Compound	System	Theory	Remark	¹⁷O quadrupole coupling constant (C_Q) [MHz]
amorphous oxide of In and Zn in the atomic ratio 5:1	O atom (bonded to 3 In and 1 Zn; 3.91 Å from the defect) at an O vacancy holding one H (charge +1; as H on metal; the missing O was bonded to 4 In; nearest metals In at 2.0 Å, In at 2.4 Å, In at 2.4 Å, In at 2.9 Å and In at 3.4 Å)	HSE06 on r2SCAN geometries	such values missed their lab check; a learned potential made the glass	2.51
amorphous In-Ga oxide (In:Ga = 2:1)	O atom (bonded to 3 In and 1 Ga; 3.61 Å from the defect) at interstitial H (charge -1; as H on metal; nearest metals In at 1.7 Å, Ga at 2.6 Å, In at 2.8 Å, In at 3.0 Å and In at 3.4 Å)	HSE06 on r2SCAN geometries	such values missed their lab check; a learned potential made the glass; usually not the lowest form at this charge; includes a lasting rearrangement of the glass	4.11